Computed values

formula  symmetry  case  theory  remark  calculated minimum direct energy gap [eV]
monoclinic Ga₄Al₂AsSb₅  No. 5  -  HSE12s  -  1.209
rhombohedral Cs₃GaF₆(11-20) surface  No. 148  10.1 Å thick film  HISS+SOC  doubtful: the cells may differ in a second way, such as a distortion that only some of them made, so their differences needn't come from the stated change  8.087
tetragonal Al₂SiTe(110) surface  No. 122  10.5 Å thick film  HISS  -  1.443